Calculated properties

Ni5SiS2 [I4/mmm] by r²SCAN+rVV10 → average Bader volume of Ni 10.5 Å3, average Bader volume of Si 10.7 Å3, average Bader volume of S 20.6 Å3
C17H12BrClN2O [P-1] by r²SCAN+rVV10 → EFG tensor eigenvalue Vzz for O -18.3 ×10²¹ V/m², asymmetry parameter η of the O EFG tensor 0.28, magnitude of the O quadrupole coupling constant 11.3 MHz, highest pure quadrupole resonance frequency of oxygen 3.35 MHz, EFG tensor eigenvalue Vzz for Br 73.1 ×10²¹ V/m², asymmetry parameter η of the Br EFG tensor 0.09
Ca7RhN6 [Ibam] by r2SCAN meta-GGA → 11 component of the elastic stiffness tensor in Voigt notation 188 GPa, 12 component of the elastic stiffness tensor in Voigt notation 51.8 GPa, 13 component of the elastic stiffness tensor in Voigt notation 44.7 GPa, 22 component of the elastic stiffness tensor in Voigt notation 197 GPa, 23 component of the elastic stiffness tensor in Voigt notation 51.4 GPa, 33 component of the elastic stiffness tensor in Voigt notation 134 GPa
Ni12CuGe3 [P4/mmm] by r2SCAN meta-GGA → N(EF) 0.77 per eV per atom
AuCu3-type YSn3 by r2SCAN meta-GGA → Bader partial charge averaged over Y sites 1.57 e, Bader partial charge averaged over Sn sites -0.52 e
Sr2Pt6BSb [R-3m] by r2SCAN meta-GGA → 400–700 nm absorption cross section per volume of a sphere in water in the small-particle limit 23 μm²/μm³, 700–1350 nm absorption cross section per volume of a sphere in water in the small-particle limit 4.5 μm²/μm³
MgRuGa5 [P4/mmm] by r2SCAN meta-GGA → average Bader volume of Mg 5.6 Å3, average Bader volume of Ru 20.5 Å3, average Bader volume of Ga 18.4 Å3
Zr2MnGe2 [P4/mbm] by r2SCAN meta-GGA → 4p-projected electron count per Ge site in the occupied bands 3.1, germanium 4p band centre (filled states only, Fermi level at zero) -3.39 eV
CaCoNpO6 [P-31c] by r²SCAN+U → average Bader volume of Ca 12.2 Å3, average Bader volume of Co 7.2 Å3, average Bader volume of Np 13.2 Å3, average Bader volume of O 13.9 Å3
K2LiVF6 [Fm-3m] by r²SCAN+U → volume per atom 12.8 A^3/atom
Sr3Cu2Al2 [Pbcm] by r2SCAN meta-GGA → Sr 4d projected DOS at the Fermi level (states/eV per Sr atom) 0.54, Cu 3d projected DOS at the Fermi level (states/eV per Cu atom) 0.11, Al 3p projected DOS at the Fermi level (states/eV per Al atom) 0.82
InHfRuO6 [P42nm] by r2SCAN meta-GGA → net magnetic moment μ 0.00 Bohr magnetons per atom
Cs2MoI6 [Fm-3m] by r²SCAN+U+rVV10 → volume per atom 41.5 A^3/atom
KSc5Se8 [C2/m] by r²SCAN+rVV10 shifted to the HSE06 gap → calculated absorption edge offset above Eg 0.43 eV, optical absorption edge at 10 μm⁻¹ (direct transitions only) 2.81 eV, linear absorption coefficient (direct transitions, 589 nm) 0.11 per μm, ideal solar cell efficiency for a 0.5 μm thick absorber with direct absorption only 13.1 %
Pb2Cu(BO3)2 [P2_1/c] by HSE06 hybrid DFT → largest sphere-integrated Cu moment magnitude 0.74 Bohr magnetons
HfNiIrAl [F-43m] by r2SCAN meta-GGA → volume per atom 14.9 A^3/atom